First-principles data

Calculations on rhombohedral Hf2VB6 (R-3m, No. 166) with DFT (PBE) (remark: doubtful: it includes the strain energy of another functional's geometry) yield a formation energy referenced to the P6/mmm phases of HfB2 and VB2 of 60.29 meV per atom.